With DFT (PBEsol), we obtain for Al7P4Sb3 [R3] a shear modulus (Hill average) of 37.11 GPa, a Young's modulus (Hill average) of 94.62 GPa, an elastic constant C11 of 126.1 GPa, an elastic constant C12 of 45.34 GPa, an elastic constant C13 of 38.15 GPa and an elastic constant C33 of 135.3 GPa. Calculations on Nb4W5Mo [P4/mmm] with SevenNet-l3i5 (machine-learned potential) yield a shear modulus (Hill average) of 56.22 GPa, a Young's modulus (Hill average) of 156.7 GPa, an elastic constant C11 of 323.8 GPa, an elastic constant C12 of 205.9 GPa, an elastic constant C13 of 205.6 GPa and an elastic constant C33 of 324.6 GPa. Calculations on Cd2Zn4S2TeSe3 [Cm] with PET-MAD-S 1.6 (machine-learned potential) yield a shear modulus (Hill average) of 24.09 GPa, a Young's modulus (Hill average) of 63.33 GPa, a highest zone-centre vibration of the computed cell of 308.4 cm⁻¹, an energy of mixing from CdZn2STe2 and CdZn2SSe2 in the P3m1 structure of 4.779 meV/atom, a Poisson's ratio (Hill average) of 0.314 and a longitudinal speed of sound in a polycrystal of 4.148 km/s. Calculations on Ti2VC3 [I4/mmm] with GFN1-xTB (tight binding) yield a shear modulus (Hill average) of 126.1 GPa, a Young's modulus (Hill average) of 325.8 GPa, an elastic constant C11 of 427.8 GPa, an elastic constant C12 of 193.8 GPa, an elastic constant C13 of 162.9 GPa and an elastic constant C33 of 454.0 GPa. With MACE-MPA-0 (machine-learned potential), we obtain for V3Mo2Rh [P4/mmm] a shear modulus (Hill average) of 76.03 GPa, a Young's modulus (Hill average) of 207.3 GPa, an elastic constant C11 of 384.2 GPa, an elastic constant C12 of 187.7 GPa, an elastic constant C13 of 175.8 GPa and an elastic constant C33 of 423.9 GPa. With MACE-MPA-0 (machine-learned potential), we obtain for HfFeIr2CoNiGa2 [I2_12_12_1] a shear modulus (Hill average) of 62.66 GPa, a Young's modulus (Hill average) of 170.1 GPa, a highest zone-centre vibration of the computed cell of 230.9 cm⁻¹, an energy of mixing from HfFeIr2Co2Ga2 and HfFeIr2Ni2Ga2 in the P-4m2 structure of 4.365 meV/atom, a Poisson's ratio (Hill average) of 0.357 and a longitudinal speed of sound in a polycrystal of 4.673 km/s. With PET-OMat-S (machine-learned potential), we obtain for Fe4Co4Ni5 [I4/m] a shear modulus (Hill average) of 78.16 GPa, a Young's modulus (Hill average) of 205.4 GPa, an elastic constant C11 of 253.1 GPa, an elastic constant C12 of 146.8 GPa, an elastic constant C13 of 154.3 GPa and an elastic constant C33 of 237.4 GPa. Calculations on Li3TeF [Pm-3m] with WC yield a shear modulus (Hill average) of 35.13 GPa, a Young's modulus (Hill average) of 83.68 GPa, an elastic constant C11 of 85.90 GPa, an elastic constant C12 of 24.78 GPa, an elastic constant C44 of 38.55 GPa and a Poisson's ratio (Hill average) of 0.191. With MACE-MPA-0 (machine-learned potential), we obtain for Cu2HfSe3 [C2/m] a shear modulus (Hill average) of 19.97 GPa, a Young's modulus (Hill average) of 51.65 GPa, a Poisson's ratio (Hill average) of 0.293, a longitudinal speed of sound in a polycrystal of 3.130 km/s, a transverse speed of sound in a polycrystal of 1.693 km/s and an elastic Debye temperature of 202.1 K. Calculations on In2Ga2AlN5 [Cm] with GFN1-xTB (tight binding) yield a shear modulus (Hill average) of 41.88 GPa, a Young's modulus (Hill average) of 108.7 GPa, a Poisson's ratio (Hill average) of 0.297 and a Vickers hardness (empirical estimate) of 6.324 GPa. Calculations on SrPbCuO2F2 [Cmcm] with SevenNet-l3i5 (machine-learned potential) yield a shear modulus (Hill average) of 34.65 GPa, a Young's modulus (Hill average) of 92.22 GPa, a highest zone-centre vibration of the computed cell of 396.8 cm⁻¹, an energy of mixing from Sr2CuO2F2 and Pb2CuO2F2 in the I4/mmm structure of -9.818 meV/atom, a Poisson's ratio (Hill average) of 0.331 and a longitudinal speed of sound in a polycrystal of 4.522 km/s. Calculations on Pb4Zr3TiO12 [Cm] with MACE-MPA-0 (machine-learned potential) yield a shear modulus (Hill average) of 39.63 GPa, a Young's modulus (Hill average) of 106.1 GPa and a Poisson's ratio (Hill average) of 0.339. With PET-OMAD-S+D3(BJ) (machine-learned potential), we obtain for MgCu2SiSTe3 [Cm] a shear modulus (Hill average) of 20.56 GPa, a Young's modulus (Hill average) of 55.65 GPa, a Poisson's ratio (Hill average) of 0.353, a longitudinal speed of sound in a polycrystal of 4.182 km/s, a transverse speed of sound in a polycrystal of 1.991 km/s and an elastic Debye temperature of 231.8 K. With MACE-MPA-0 (machine-learned potential), we obtain for MgScZn3 [Cmcm] a shear modulus (Hill average) of 39.19 GPa, a Young's modulus (Hill average) of 97.21 GPa, a Poisson's ratio (Hill average) of 0.240, a longitudinal speed of sound in a polycrystal of 4.802 km/s, a transverse speed of sound in a polycrystal of 2.808 km/s and an elastic Debye temperature of 355.5 K. Calculations on MgCd2Zn3O6 [P31m] with SevenNet-0 (machine-learned potential) yield a shear modulus (Hill average) of 32.01 GPa, a Young's modulus (Hill average) of 87.82 GPa, an elastic constant C11 of 158.0 GPa, an elastic constant C12 of 94.62 GPa, an elastic constant C13 of 87.87 GPa and an elastic constant C33 of 172.2 GPa. With r2SCAN meta-GGA, we obtain for Y6Cu4AgAu [I4/mmm] (remark: doubtful) a shear modulus (Hill average) of 33.00 GPa, a Poisson's ratio (Hill average) of 0.313, a longitudinal speed of sound in a polycrystal of 4.170 km/s, a transverse speed of sound in a polycrystal of 2.174 km/s and an elastic Debye temperature of 259.8 K. Calculations on Sr2LaAg6 [P6/mmm] with SevenNet-0 (machine-learned potential) yield a shear modulus (Hill average) of 18.16 GPa, a Young's modulus (Hill average) of 48.44 GPa, an elastic constant C11 of 92.88 GPa, an elastic constant C12 of 57.59 GPa, an elastic constant C13 of 29.65 GPa and an elastic constant C33 of 52.19 GPa. Calculations on Co3NiCu6 [C2] with EAM (force field) yield a shear modulus (Hill average) of 59.90 GPa, a Young's modulus (Hill average) of 155.9 GPa, a highest zone-centre vibration of the computed cell of 297.5 cm⁻¹, an energy of mixing from Co2Cu3 and Ni2Cu3 in the Immm structure of 0.172 meV/atom, a Poisson's ratio (Hill average) of 0.302 and a longitudinal speed of sound in a polycrystal of 4.872 km/s. Calculations on InAl3AsSb3 [Cm] with PET-OMAD-S (machine-learned potential) yield a shear modulus (Hill average) of 26.01 GPa, a Young's modulus (Hill average) of 66.67 GPa, a Poisson's ratio (Hill average) of 0.282, a Vickers hardness (empirical estimate) of 3.927 GPa, a longitudinal speed of sound in a polycrystal of 4.308 km/s and a transverse speed of sound in a polycrystal of 2.375 km/s. Calculations on Ta2WMo6 [C2/m] with PET-OMAD-S (machine-learned potential) yield a shear modulus (Hill average) of 88.16 GPa, a Young's modulus (Hill average) of 236.4 GPa, a Poisson's ratio (Hill average) of 0.341, a longitudinal speed of sound in a polycrystal of 5.282 km/s, a transverse speed of sound in a polycrystal of 2.596 km/s and an elastic Debye temperature of 345.8 K. With MACE-MPA-0 (machine-learned potential), we obtain for Ba4PtAg2 [C2/m] a shear modulus (Hill average) of 9.87 GPa, a Young's modulus (Hill average) of 25.05 GPa, a Poisson's ratio (Hill average) of 0.269, a longitudinal speed of sound in a polycrystal of 2.366 km/s, a transverse speed of sound in a polycrystal of 1.331 km/s and an elastic Debye temperature of 128.0 K. With PET-OMat-S (machine-learned potential), we obtain for In8PAs3Sb4 [Pmm2] a shear modulus (Hill average) of 21.54 GPa, a Young's modulus (Hill average) of 55.36 GPa, a Poisson's ratio (Hill average) of 0.285 and a Vickers hardness (empirical estimate) of 3.252 GPa. Calculations on Ba2ZrTaO6 [Fm-3m] with MACE-MPA-0 (machine-learned potential) yield a shear modulus (Hill average) of 75.04 GPa, a Young's modulus (Hill average) of 192.4 GPa, a highest zone-centre vibration of the computed cell of 637.5 cm⁻¹, an energy of mixing from BaTaO3 and BaZrO3 in the Pm-3m structure of -6.156 meV/atom, a Poisson's ratio (Hill average) of 0.282 and a longitudinal speed of sound in a polycrystal of 5.850 km/s. With PET-OMat-S (machine-learned potential), we obtain for Ir4Ni [R-3m] a shear modulus (Hill average) of 179.4 GPa, a Young's modulus (Hill average) of 449.2 GPa, an elastic constant C11 of 580.2 GPa, an elastic constant C12 of 180.9 GPa, an elastic constant C13 of 160.0 GPa and an elastic constant C33 of 559.1 GPa. Calculations on Sc5O2 [C2/c] with SevenNet-l3i5 (machine-learned potential) yield a shear modulus (Hill average) of 63.86 GPa, a Young's modulus (Hill average) of 166.8 GPa and a Poisson's ratio (Hill average) of 0.306. Calculations on Sc3AsTe3 [P2_1/m] with SevenNet-0 (machine-learned potential) yield a shear modulus (Hill average) of 18.81 GPa, a Young's modulus (Hill average) of 46.89 GPa, a Poisson's ratio (Hill average) of 0.246, a longitudinal speed of sound in a polycrystal of 3.278 km/s, a transverse speed of sound in a polycrystal of 1.901 km/s and an elastic Debye temperature of 209.4 K. With PET-OMAD-S (machine-learned potential), we obtain for In3Ga2P5 [I-4m2] a shear modulus (Hill average) of 34.55 GPa, a Young's modulus (Hill average) of 88.95 GPa, an elastic constant C11 of 123.5 GPa, an elastic constant C12 of 30.61 GPa, an elastic constant C13 of 54.39 GPa and an elastic constant C33 of 101.9 GPa. With SevenNet-0 (machine-learned potential), we obtain for TiPtNiZn [I-4m2] (remark: doubtful: it relaxed to a cell whose proportions differ from the given one's by over 8%) a shear modulus (Hill average) of 24.18 GPa, a Young's modulus (Hill average) of 69.07 GPa, an elastic constant C11 of 189.5 GPa, an elastic constant C12 of 141.2 GPa, an elastic constant C13 of 152.9 GPa and an elastic constant C33 of 174.7 GPa. Calculations on WMo3C4 [Pmn2_1] with PET-OMAD-S (machine-learned potential) yield a shear modulus (Hill average) of 221.5 GPa, a Young's modulus (Hill average) of 544.5 GPa, a Poisson's ratio (Hill average) of 0.229, a longitudinal speed of sound in a polycrystal of 7.722 km/s, a transverse speed of sound in a polycrystal of 4.577 km/s and an elastic Debye temperature of 695.8 K. With SOGGA, we obtain for RbScHgF6 [P312] a shear modulus (Hill average) of 9.37 GPa, a Young's modulus (Hill average) of 25.22 GPa, an elastic constant C11 of 57.17 GPa and an elastic constant C12 of 39.29 GPa. Calculations on Cs2Y2S3Te [P3m1] with PET-OMAD-S (machine-learned potential) yield a shear modulus (Hill average) of 23.56 GPa, a Young's modulus (Hill average) of 59.06 GPa, an elastic constant C11 of 70.43 GPa, an elastic constant C12 of 24.86 GPa, an elastic constant C13 of 22.62 GPa and an elastic constant C33 of 78.86 GPa. Calculations on Cr3Rh5 [Amm2] with SevenNet-l3i5 (machine-learned potential) yield a shear modulus (Hill average) of 62.20 GPa, a Young's modulus (Hill average) of 171.1 GPa, a Poisson's ratio (Hill average) of 0.376, a longitudinal speed of sound in a polycrystal of 5.486 km/s, a transverse speed of sound in a polycrystal of 2.448 km/s and an elastic Debye temperature of 346.1 K.